A (100) slab of Pb4SnTe5 (Immm, No. 71) (9.1 Å film) was studied in PBEsol, where its ionization energy equals 4.6 eV.
The neutral Si_Ir defect in IrCo3Si2 (Pmc21, No. 26) (24-atom cell) was studied in r2SCAN, where its average DOS within approximately ±0.4 eV of the Fermi level equals 0.512 states/eV per atom, its electron spin polarization in an energy window around E_F equals -25.01 %, its total spin moment per cell equals 7.688 Bohr magnetons and its largest local spin magnetic moment μ_spin equals 1.329 Bohr magnetons.